- NaMgBN2 in I-4m2, #119: DFT (PBEsol) volume 14.8 Å³ per atom
- La2SSeH2 in P-3m1, #164: DFT (r2SCAN) volume 19.0 Å³ per atom